First-principles data

With DFT (LDA), we obtain for face-centered cubic Pt (remark: doubtful) a density of electronic states g(E) within roughly 0.4 eV on either side of the Fermi level of 1.467 states/eV per atom.